{"formula": "tetragonal ZnRh2Fe", "sg": "P4/mmm", "xc": "r²SCAN", "Im ε_inter at ħω = 3 eV": 18, "Im ε_inter at ħω = 5 eV": 5.5}
{"formula": "hexagonal VTa2B6", "sg": "P6/mmm", "xc": "r²SCAN", "Im ε_inter at ħω = 3 eV": 8.9, "Im ε_inter at ħω = 5 eV": 9.2}